{"formula": "trigonal BiPO4(10-10)/rock-salt MgO(100) interface", "xc": "r2SCAN+rVV10", "shortest interatomic distance across the interface [angstrom]": 1.98}
{"formula": "tetragonal Mo2B(001)/cubic MgSe(100) interface", "xc": "r2SCAN+rVV10", "shortest interatomic distance across the interface [angstrom]": 2.79, "dipole-induced potential shift at the interface [eV]": 2.64}